Simulation summary

TM gives L12 TiAl$_3$ (Pm$\bar{3}$m) a DOS near E$_F$ (about ±0.2 eV) of 0.579 states/eV per atom and an average Fermi velocity of 5.222 10⁵ m/s.

r²SCAN+SOC predicts that CaIrSn (P4/nmm) (at 6 GPa) has an average volume per atom of 21.5 Å³ per atom.

LDA+U gives ordered Mg$_{0.6}$Zn$_{0.4}$Se (I$\bar{4}$m2) (under uniaxial strain of +3% in the [110] direction) an elastic strain energy of 2.282 meV/atom and a longitudinal stress in uniaxial tension (+) or compression (−) of 1.114 GPa.

HSE06 hybrid DFT gives Ba$_2$Li$_2$CoO$_2$Se$_2$ (I4/mmm) a magnetization M of 0.30 μB/atom.